Computed values

Formula	Case	Functional	Result
gaseous H2	-	ωB97X-D3(BJ)	dipole moment 0.00 D
free pair of neutral aluminum and platinum atoms	lowest-lying state found, taken as positive with the positive pole at Pt	scalar-relativistic r²SCAN	dipole moment μ at an interatomic distance of 0.6 Å 0.80 D; dipole moment μ at an interatomic distance of 0.7 Å 0.89 D; dipole moment μ at an interatomic distance of 0.8 Å 1.76 D; dipole moment μ at an interatomic distance of 0.9 Å 2.47 D; dipole moment μ at an interatomic distance of 1 Å 3.14 D; dipole moment μ at an interatomic distance of 1.1 Å -0.08 D
gaseous MgCp(hmds)	hmds: bis(trimethylsilyl)amido	PBE0-D3(BJ)	dipole moment 1.17 D; ε_HOMO -6.44 eV; calculated HOMO–LUMO gap 5.92 eV; zero-point correction 819.1 kJ/mol; standard-state entropy at 298 K 644 J/(mol K); harmonic wavenumber of the strongest infrared band 1034 cm^-1
gaseous GeCl3(O2CH)	name: trichloro(formato)germane	ωB97M-V without VV10//ωB97X-D3(BJ)	dipole moment 1.44 D
free pair of neutral aluminum and tantalum atoms	lowest-lying state found, taken as positive with the positive pole at Ta	scalar-relativistic r²SCAN	dipole moment μ at an interatomic distance of 2 Å 1.71 D; dipole moment μ at an interatomic distance of 2.2 Å 1.33 D; dipole moment μ at an interatomic distance of 2.4 Å 1.44 D
gaseous GeCl4(NMe3)	-	PBE0-D3(BJ)	dipole moment 6.13 D; ε_HOMO -8.29 eV; calculated HOMO–LUMO gap 5.85 eV; zero-point correction 340.9 kJ/mol; standard-state entropy at 298 K 467 J/(mol K); harmonic wavenumber of the strongest infrared band 419 cm^-1
gaseous Zn(OtBu)	name: (tert-butoxo)zinc	ωB97M-V without VV10//ωB97X-D3(BJ)	dipole moment 1.34 D
gaseous Pd(O2CH)	name: (formato)palladium	ωB97M-V without VV10//ωB97X-D3(BJ)	dipole moment 2.75 D
gaseous Sn(tBu)(NMe2)	name: (tert-butyl)(dimethylamido)tin	ωB97M-V without VV10//ωB97X-D3(BJ)	dipole moment 0.66 D
gaseous In(vinyl)2	name: divinylindium	ωB97M-V without VV10//ωB97X-D3(BJ)	dipole moment 0.05 D
gaseous CuCp(OH)	name: (cyclopentadienyl)(hydroxo)copper	ωB97M-V without VV10//ωB97X-D3(BJ)	dipole moment 2.52 D
gaseous NbOF3	name: trifluorooxoniobium	ωB97M-V without VV10//ωB97X-D3(BJ)	dipole moment 1.15 D